Computed values

According to r2SCAN+rVV10 shifted to the HSE06 gap, Ga3HfCl7 in Cm, monoclinic has a direct absorption edge (α = 1 μm⁻¹) of 3.61 eV, a calculated absorption onset energy minus bandgap of 0.10 eV, a direct absorption edge (α = 10 μm⁻¹) of 3.94 eV, an α at 589 nm (direct transitions only) of 0.00 per μm and an ideal PCE at 0.5 μm absorber thickness (direct transitions only) of 0.8 %. At the r2SCAN+rVV10 shifted to the HSE06 gap level, C8H6Mn2O6S3 in P2_1/m, monoclinic shows a direct absorption edge (α = 1 μm⁻¹) of 3.78 eV, a calculated absorption onset energy minus bandgap of 0.07 eV, a direct absorption edge (α = 10 μm⁻¹) of 4.45 eV, an α at 589 nm (direct transitions only) of 0.00 per μm and an ideal PCE at 0.5 μm absorber thickness (direct transitions only) of 0.3 %. According to r2SCAN shifted to the HSE06 gap, RbBiF4 in Pmmn, orthorhombic has a direct absorption edge (α = 1 μm⁻¹) of 6.63 eV, a calculated absorption onset energy minus bandgap of 0.12 eV, a direct absorption edge (α = 10 μm⁻¹) of 6.68 eV, an α at 589 nm (direct transitions only) of 0.00 per μm and an ideal PCE at 0.5 μm absorber thickness (direct transitions only) of 0.0 %. According to r2SCAN shifted to the HSE06 gap+SOC, Bi2MoO6 in I-42m has a direct absorption edge (α = 1 μm⁻¹) of 3.32 eV, a calculated absorption onset energy minus bandgap of 0.02 eV, a direct absorption edge (α = 10 μm⁻¹) of 3.57 eV, an α at 589 nm (direct transitions only) of 0.00 per μm and an ideal PCE at 0.5 μm absorber thickness (direct transitions only) of 2.0 %. According to r2SCAN+U shifted to the HSE06 gap, SrFeF5 in P2_1/c, monoclinic has a direct absorption edge (α = 1 μm⁻¹) of 5.88 eV, a calculated absorption onset energy minus bandgap of 0.78 eV, a direct absorption edge (α = 10 μm⁻¹) of 6.08 eV, an α at 589 nm (direct transitions only) of 0.00 per μm and an ideal PCE at 0.5 μm absorber thickness (direct transitions only) of 0.0 %. According to r2SCAN+U shifted to the HSE06 gap, K2FeP2O7 in P-421m has a direct absorption edge (α = 1 μm⁻¹) of 4.63 eV, a calculated absorption onset energy minus bandgap of 0.37 eV, a direct absorption edge (α = 10 μm⁻¹) of 6.90 eV, an α at 589 nm (direct transitions only) of 0.00 per μm and an ideal PCE at 0.5 μm absorber thickness (direct transitions only) of 0.0 %. According to r2SCAN+rVV10 shifted to the HSE06 gap, C15H12O2 in P2_1, monoclinic has a direct absorption edge (α = 1 μm⁻¹) of 5.06 eV, a calculated absorption onset energy minus bandgap of 0.17 eV, a direct absorption edge (α = 10 μm⁻¹) of 5.15 eV, an α at 589 nm (direct transitions only) of 0.00 per μm and an ideal PCE at 0.5 μm absorber thickness (direct transitions only) of 0.0 %. At the r2SCAN+rVV10 shifted to the HSE06 gap level, K3Ce2ScSe6 in C2/m shows a direct absorption edge (α = 1 μm⁻¹) of 3.14 eV, a calculated absorption onset energy minus bandgap of 0.36 eV, a direct absorption edge (α = 10 μm⁻¹) of 5.04 eV, an α at 589 nm (direct transitions only) of 0.00 per μm and an ideal PCE at 0.5 μm absorber thickness (direct transitions only) of 2.3 %. At the r2SCAN+rVV10 shifted to the HSE06 gap level, PaBr5 in P21/c shows a direct absorption edge (α = 1 μm⁻¹) of 3.17 eV, a calculated absorption onset energy minus bandgap of 0.10 eV, a direct absorption edge (α = 10 μm⁻¹) of 3.33 eV, an α at 589 nm (direct transitions only) of 0.00 per μm and an ideal PCE at 0.5 μm absorber thickness (direct transitions only) of 3.0 %. At the r2SCAN+rVV10 shifted to the HSE06 gap level, InGeF3 in P2_1/m, monoclinic shows a direct absorption edge (α = 1 μm⁻¹) of 4.09 eV, a calculated absorption onset energy minus bandgap of 0.57 eV, a direct absorption edge (α = 10 μm⁻¹) of 4.40 eV, an α at 589 nm (direct transitions only) of 0.00 per μm and an ideal PCE at 0.5 μm absorber thickness (direct transitions only) of 0.0 %. At the r2SCAN+U shifted to the HSE06 gap level, MgV2O2F6 in P1, triclinic shows a direct absorption edge (α = 1 μm⁻¹) of 2.99 eV, a calculated absorption onset energy minus bandgap of 0.15 eV, a direct absorption edge (α = 10 μm⁻¹) of 3.83 eV, an α at 589 nm (direct transitions only) of 0.00 per μm and an ideal PCE at 0.5 μm absorber thickness (direct transitions only) of 4.1 %. At the r2SCAN+rVV10 shifted to the HSE06 gap level, C10H15N5O2 in P-1, triclinic shows a direct absorption edge (α = 1 μm⁻¹) of 4.06 eV, a calculated absorption onset energy minus bandgap of 0.10 eV, a direct absorption edge (α = 10 μm⁻¹) of 4.27 eV, an α at 589 nm (direct transitions only) of 0.00 per μm and an ideal PCE at 0.5 μm absorber thickness (direct transitions only) of 0.0 %. At the r2SCAN+U shifted to the HSE06 gap level, Li2CoSiO4 in Pna2_1, orthorhombic shows a direct absorption edge (α = 1 μm⁻¹) of 5.06 eV, a calculated absorption onset energy minus bandgap of 0.03 eV, a direct absorption edge (α = 10 μm⁻¹) of 6.01 eV, an α at 589 nm (direct transitions only) of 0.00 per μm and an ideal PCE at 0.5 μm absorber thickness (direct transitions only) of 0.0 %. According to r2SCAN shifted to the HSE06 gap, NaAcFeH6 in P3m1, trigonal has a direct absorption edge (α = 1 μm⁻¹) of 3.29 eV, a calculated absorption onset energy minus bandgap of 0.35 eV, a direct absorption edge (α = 10 μm⁻¹) of 3.66 eV, an α at 589 nm (direct transitions only) of 0.00 per μm and an ideal PCE at 0.5 μm absorber thickness (direct transitions only) of 2.4 %. At the r2SCAN+rVV10 shifted to the HSE06 gap level, C11H14ClNOS in P21 shows a direct absorption edge (α = 1 μm⁻¹) of 3.61 eV, a calculated absorption onset energy minus bandgap of 0.11 eV, a direct absorption edge (α = 10 μm⁻¹) of 3.65 eV, an α at 589 nm (direct transitions only) of 0.00 per μm and an ideal PCE at 0.5 μm absorber thickness (direct transitions only) of 0.8 %. According to r2SCAN+rVV10 shifted to the HSE06 gap, Cs4OBrF in P2_1/m, monoclinic has a direct absorption edge (α = 1 μm⁻¹) of 3.12 eV, a calculated absorption onset energy minus bandgap of 0.35 eV, a direct absorption edge (α = 10 μm⁻¹) of 4.00 eV, an α at 589 nm (direct transitions only) of 0.00 per μm and an ideal PCE at 0.5 μm absorber thickness (direct transitions only) of 3.5 %.